DFT results

Within r²SCAN, the LaAlO₃ (121) surface [Imma, orthorhombic] (top layer 2 O, then O) is found to have an energy of occupied surface states above the valence band maximum of 0.26 eV and an azimuthally averaged tensile surface stress of 1.4 N/m.

the tavorite Fe(SO₄)F (001) surface [C2/c, monoclinic] (top layer half a plane of Fe, then O) was studied in r²SCAN+U, where its energy of occupied surface states above the valence band maximum equals 0.53 eV and its azimuthally averaged tensile surface stress equals -0.4 N/m.

Within r²SCAN+U, the R-phase BiFeO₃ (112̄0) surface (top layer O, then O and O) is found to have an energy of occupied surface states above the valence band maximum of 0.41 eV and an azimuthally averaged tensile surface stress of 0.8 N/m.

the K₂NaFeO₃ (101) surface [Cmme, orthorhombic] (top layer KFe, then 2 O) was studied in r²SCAN+U, where its energy of occupied surface states above the valence band maximum equals 0.36 eV, its unoccupied surface-state depth (Ec − Ess) equals 1.38 eV and its azimuthally averaged tensile surface stress equals 0.2 N/m.

the Na₃VOS₃ (110) surface [Cmc2₁, orthorhombic] (top layer NaS, then Na) was studied in r²SCAN, where its energy of occupied surface states above the valence band maximum equals 0.21 eV and its azimuthally averaged tensile surface stress equals 0.1 N/m.

the CsLa(SO₄)₂ (101̄) surface [P2₁/c, monoclinic] (top layer Cs (out of CsLaO), then O, O, O, S, LaO (out of CsLaO) and 2 O) was studied in r²SCAN, where its energy of occupied surface states above the valence band maximum equals 0.15 eV, its unoccupied surface-state depth (Ec − Ess) equals 0.20 eV and its azimuthally averaged tensile surface stress equals 0.3 N/m.

The (11-20) surface of FeGaF6 [R-3] (ending in 2 F over F) was studied in r²SCAN+U, where its energy of occupied surface states above the valence band maximum equals 1.16 eV and its azimuthally averaged tensile surface stress equals -0.2 N/m.

the SrSnS₃ (001) surface [Pnma, orthorhombic] (top layer S, then Sn) was studied in r²SCAN, where its energy of occupied surface states above the valence band maximum equals 0.37 eV and its azimuthally averaged tensile surface stress equals 0.0 N/m.

Within r²SCAN, the CdSO₄ (010) surface [Cmcm, orthorhombic] (top layer 2 O, then S) is found to have an energy of occupied surface states above the valence band maximum of 0.41 eV, an unoccupied surface-state depth (Ec − Ess) of 0.28 eV and an azimuthally averaged tensile surface stress of 1.6 N/m.

Within r²SCAN, the LaCuMgFeO₆ (010) surface [Pc, monoclinic] (top layer O, then O and La) is found to have an energy of occupied surface states above the valence band maximum of 0.19 eV, an unoccupied surface-state depth (Ec − Ess) of 0.11 eV and an azimuthally averaged tensile surface stress of 2.4 N/m.

Within r²SCAN+rVV10, the UH₁₂C₈O₆ (111) surface [P1̄, triclinic] (top layer O (out of CO), then H, C, O, H, HCO, C (out of CO) and H) is found to have an energy of occupied surface states above the valence band maximum of 1.63 eV and an azimuthally averaged tensile surface stress of 0.5 N/m.

The (100) surface of monticellite (CaMgSiO4) [Pnma] (ending in Ca over 2 O) was studied in r²SCAN, where its energy of occupied surface states above the valence band maximum equals 0.25 eV and its azimuthally averaged tensile surface stress equals -0.9 N/m.

Within r²SCAN+rVV10, the C₈H₆Br₂Cl₂CuN₄ (100) surface [P2₁/c, monoclinic] (top layer Br, then Cl) is found to have an energy of occupied surface states above the valence band maximum of 0.18 eV and an azimuthally averaged tensile surface stress of 0.1 N/m.

The (102) surface of Ba3BAsS7 [Pnma] (ending in 2 S over Ba2S2) was studied in r²SCAN+rVV10, where its energy of occupied surface states above the valence band maximum equals 1.02 eV, its unoccupied surface-state depth (Ec − Ess) equals 0.28 eV and its azimuthally averaged tensile surface stress equals -0.2 N/m.

Within r²SCAN, the BaLaMgRuO₆ (100) surface [I4̄, tetragonal] (top layer 2 O, then BaLaMgRuO₂) is found to have an energy of occupied surface states above the valence band maximum of 0.10 eV and an azimuthally averaged tensile surface stress of 0.2 N/m.

The (100) surface of BaCo(SeO3)2 [Pnma] (ending in SeO2 over O) was studied in r²SCAN+U, where its energy of occupied surface states above the valence band maximum equals 0.15 eV and its azimuthally averaged tensile surface stress equals -0.1 N/m.